First-principles data

Task: estimate the DFT-PBE result for Ca5Ge3H (I4/mcm, no. 140) (+6.75% shear strain between [100] and [001]) (remark: doubtful).
Answer: density of states within about 0.4 eV of the Fermi level 0.423 states/eV per atom

Q: What does DFT (LDA) give for TaSiC2 (Pm) (-2% biaxial strain in the (001) plane)?
A: The density of states within about 0.4 eV of the Fermi level is 0.281 states/eV per atom and the mean in-plane stress, positive in tension is -8.741 GPa.

Task: estimate the SCAN result for C5GeSi5Sn (Cm, no. 8).
Answer: density of states within about 0.4 eV of the Fermi level 0.090 states/eV per atom

Task: estimate the DFT-PBE result for spinel Co2CuS4 (at 10 GPa).
Answer: density of states within about 0.4 eV of the Fermi level 0.418 states/eV per atom

Task: estimate the vdW-DF-cx result for Pt2SnTaTe8 (P2/m, no. 10) (+1.5% biaxial strain in the (001) plane, other dimensions held).
Answer: density of states within about 0.4 eV of the Fermi level 0.568 states/eV per atom

Q: What does DFT-r2SCAN give for MnNi6Pt5 (P4/mmm, no. 123) (+1% biaxial strain in the (001) plane)?
A: The density of states within about 0.4 eV of the Fermi level is 0.938 states/eV per atom, the spin polarisation near the Fermi level is -55.08 %, the largest spin moment on one atom is 3.756 μB, the energy relative to the unstrained cell is 1.606 meV/atom and the mean in-plane stress, positive in tension is 1.862 GPa.

Q: What does DFT-PBE give for IrLi2S3 (C2/m, no. 12) (remark: doubtful: it relaxed to a cell whose proportions differ from the given one's by over 8%)?
A: The density of states within about 0.4 eV of the Fermi level is 0.637 states/eV per atom.

Task: estimate the DFT (LDA) result for AsGa6N3P2 (P31m, no. 157).
Answer: density of states within about 0.4 eV of the Fermi level 0.095 states/eV per atom

Task: estimate the SCAN result for ordered WGe0.5Si1.5 (Imma, no. 74).
Answer: density of states within about 0.4 eV of the Fermi level 0.135 states/eV per atom

Task: estimate the revPBE result for BaCuF4 (Cmc21, no. 36).
Answer: density of states within about 0.4 eV of the Fermi level 0.345 states/eV per atom

Task: estimate the DFT-r2SCAN result for ordered Hf0.25Zr0.5Ti0.25Si (Pm, no. 6) (-2% biaxial strain in the (001) plane) (remark: doubtful: the average over energy may be far from the value at the Fermi level itself, and can even change the other way).
Answer: density of states within about 0.4 eV of the Fermi level 0.299 states/eV per atom

Q: What does DFT-PBEsol give for HgSe (P3121) (on the lattice of HgS)?
A: The density of states within about 0.4 eV of the Fermi level is 0.379 states/eV per atom.

Q: What does DFT-PBEsol give for Mo5N6Ta (C2/m, no. 12) (+2.4% uniaxial strain along [010], other dimensions held)?
A: The density of states within about 0.4 eV of the Fermi level is 0.445 states/eV per atom, the energy relative to the unstrained cell is 9.740 meV/atom and the uniaxial stress, positive in tension is 13.06 GPa.

Q: What does DFT-PBEsol give for Ga8ScTaTi4 (C2/m, no. 12) (-3% uniaxial strain along [001])?
A: The density of states within about 0.4 eV of the Fermi level is 0.667 states/eV per atom.

Task: estimate the DFT-PBEsol result for Au2BrO3 (R-3m, no. 166) (remark: doubtful).
Answer: density of states within about 0.4 eV of the Fermi level 0.812 states/eV per atom

Task: estimate the DFT-PBEsol result for CrMo3N4 (C2/m, no. 12) (at 5 GPa).
Answer: density of states within about 0.4 eV of the Fermi level 0.532 states/eV per atom and largest spin moment on one atom 0.870 μB

Task: estimate the TPSS result for ordered PtS0.75Se0.75Te0.5 (Pm, no. 6).
Answer: density of states within about 0.4 eV of the Fermi level 0.235 states/eV per atom

Q: What does revPBE give for C7NbSi6 (R3m, no. 160)?
A: The density of states within about 0.4 eV of the Fermi level is 0.177 states/eV per atom.

Q: What does RPBE+SOC give for Si2GeSn (Cm) (-3.6% uniaxial strain along [100])?
A: The density of states within about 0.4 eV of the Fermi level is 0.124 states/eV per atom.

Task: estimate the DFT-r2SCAN result for PdNi2GeSi2 (P4mm) (at 4 GPa).
Answer: density of states within about 0.4 eV of the Fermi level 0.270 states/eV per atom

Q: What does DFT-PBE give for HfNb2CN2 (C2/m)?
A: The density of states within about 0.4 eV of the Fermi level is 0.332 states/eV per atom.

Task: estimate the optB88-vdW result for Nb2Re2Se7Te (Pm) (+3% biaxial strain in the (001) plane, other dimensions held).
Answer: density of states within about 0.4 eV of the Fermi level 0.604 states/eV per atom

Q: What does DFT-r2SCAN give for Co3Ni2Si10 (C2/m, no. 12) (+1.5% shear strain between [010] and [001])?
A: The density of states within about 0.4 eV of the Fermi level is 0.193 states/eV per atom.

Task: estimate the DFT-PBE result for Si (Pm-3m, no. 221).
Answer: density of states within about 0.4 eV of the Fermi level 0.444 states/eV per atom and highest zone-centre vibration of the computed cell 245.0 cm⁻¹